## (101) surface of α-cristobalite SiO2 with 4.9 Q³ silanols per nm², reaction Zn-O-H* + ZrCl4 → Zn-O-ZrCl3* + HCl (next cycle's ligand exchange; following O-H* + ZnMe2 → O-ZnMe* + CH4 and then O-ZnMe* + H2O → O-Zn(OH)* + CH4; the grafted Zn is bonded to one O and one OH of the surface), 1.63 nm² supercell
rev-vdW-DF2//r2SCAN+rVV10 results
remark: r2SCAN+rVV10 missed its lab check on barriers
activation barrier (from the adsorbed state): 1.05 eV
transition-state energy (relative to the separated reactants): -0.48 eV
reverse barrier (from the adsorbed products): 0.26 eV
overall barrier (largest rise from any state to a later one, desorption included): 1.22 eV